Simulation summary

Q: What does DFT-r2SCAN give for a freestanding 2.2 nm thick membrane with (100) surface orientation, made of cubic TaN (Fm-3m, cubic) (10-layer slab at 300 K, current in the [011] direction) (remark: not checked against measurements)?
A: The ballistic-limit G/W is 31.9 G₀/nm, the ballistic Landauer conductance per cross-sectional area G/A is 1.12 ×10¹⁵ S/m², the ratio of ballistic conductance per cross-sectional area to that of the bulk is 0.682 and the relative conductivity σ/σ_bulk (constant-τ approximation, same τ for both) is 0.515.